Crystal & Space group & System & Method & Remark & Result \\
\hline
underdense amorphous InGaZnO$_4$ of density 4.75 g/cm³ & - & Zn atom (bonded to 3 O; 3.28 Å from the defect) at an O vacancy (charge +2; the missing O was bonded to 1 In and 2 Ga; nearest metals In at 2.5 Å, Ga at 2.6 Å, Ga at 2.8 Å, Zn at 3.3 Å and Zn at 3.3 Å) & r²SCAN & such values missed their lab check; a learned potential made the glass & ⁶⁷Zn C_Q 51.4 MHz; quadrupole asymmetry parameter η 0.24 \\
a-SiO$_2$ (4.1 OH/nm²) & - & reaction O-H* + Hf(NEtMe)4 → O-Hf(NEtMe)3* + HNEtMe (with further changes of bonds; Hf(NEtMe)4 = tetrakis(ethylmethylamido)hafnium), 1.45 nm² periodic slab, gas held at 10 Pa & transition-state theory on rev-vdW-DF2//r2SCAN+rVV10 & this method missed its lab check on sticking probabilities; an upper limit; no saddle was found; one patch of a glass that a learned potential made; the slab has a lower form & log10 γ (γ = reaction probability per collision) at 250 °C 0.0 \\
HfCp(NMe2)3 adsorbed on Si(110), with one H on each top Si atom & - & adsorbed as the whole molecule, 0.80 per square nanometre & r2SCAN+rVV10 & not checked against measurements & adsorption energy E$_{ads}$ (negative = exothermic) -0.60 eV \\
an isolated pair of neutral B and Hf atoms & - & lowest electronic state found, relative to the separate atoms & scalar-relativistic CCSD(T) & not checked against measurements; lacks spin-orbit coupling, which matters here & pair interaction energy at an interatomic distance of 0.7 Å 185.5 eV; pair interaction energy at an interatomic distance of 0.8 Å 110.1 eV; pair interaction energy at an interatomic distance of 0.9 Å 65.34 eV; pair interaction energy at an interatomic distance of 1 Å 39.02 eV; pair interaction energy at an interatomic distance of 1.1 Å 23.62 eV; pair interaction energy at an interatomic distance of 1.4 Å 4.664 eV \\
Rh & Fm-3m, cubic & cleavage fracture along a (111) sheet of H_i defects, 1 H per 4 primitive in-plane unit cells (planar density 4.0 × 10¹⁴ cm⁻²), electrically neutral cell, fracture plane between layers initially 2.19 Å apart & r²SCAN & - & rigid separation energy in the large-separation limit 4.120 J/m^2 \\
gas-phase reaction [BF3]2 → 2 BF3 & - & - & r2SCAN-D4//PBE0-D3(BJ) & not checked against measurements; the dimer is a loose pair & ΔH$_{diss}$ at 298 K 6.5 kJ/mol \\
Ce-doped polar orthorhombic ZrO$_2$ (Pca2₁) with Ce on 12.5% of cation sites & - & 0 GPa, Zr$_{28}$Ce$_4$O$_{64}$ quasirandom supercell, single configuration & HSE06 & not checked against measurements & a 5.306 angstrom; b-axis lattice parameter 5.106 angstrom; c 5.136 angstrom \\
gaseous BF3(OH2)⁻ & - & doublet, in loosely held pieces, anion of: aquatrifluoroboron & ωB97X-D3(BJ) & - & B-F distance (min.) 1.410 angstrom; interatomic distance d(B-O) 1.458 angstrom \\